Calculated properties

Formula; Symmetry; System; Functional; Result
hafnium germanate; I41/a; Au_Ge defect, on 1 of 4 sublattice sites; hybrid DFT (HSE06); "calculated max. energy gap near E_F 2.114 eV; calculated gap between the highest occupied and lowest unoccupied levels 2.114 eV; net spin magnetisation per cell 1 μ_B; maximum atom-resolved spin moment 0.415 μ_B"
V6Ta7(10-11); R-3m; film thickness 8.6 Å; DFT-PBEsol; calculated bandgap 0.00 eV